Computed values

With PET-OMat-S (machine-learned potential), we obtain for YInN2 in P4/mmm a Voigt–Reuss–Hill shear modulus of 97.90 GPa, a VRH-averaged elastic modulus E of 240.5 GPa, a stiffness matrix element C11 of 294.0 GPa, a stiffness matrix element C12 of 57.05 GPa, a stiffness matrix element C13 of 90.37 GPa and a stiffness matrix element C33 of 264.7 GPa.
Calculations on Pb4C3Ge in Cm, no. 8 with SevenNet-0 (machine-learned potential) yield a Voigt–Reuss–Hill shear modulus of 10.75 GPa and a VRH-averaged elastic modulus E of 29.68 GPa.
Calculations on RuFeS4 in P2/m, no. 10 with MACE-MPA-0 (machine-learned potential) yield a Voigt–Reuss–Hill shear modulus of 97.49 GPa, a VRH-averaged elastic modulus E of 246.5 GPa, a Hill-averaged Poisson ratio of 0.264, a v_L (polycrystal) of 7.531 km/s, a speed of sound (shear waves, polycrystal) of 4.264 km/s and a Θ_D (elastic) of 576.0 K.
With PET-OMAD-S+D3(BJ) (machine-learned potential), we obtain for Al8Se7S in Pm a Voigt–Reuss–Hill shear modulus of 20.95 GPa, a VRH-averaged elastic modulus E of 52.96 GPa and a Hill-averaged Poisson ratio of 0.264.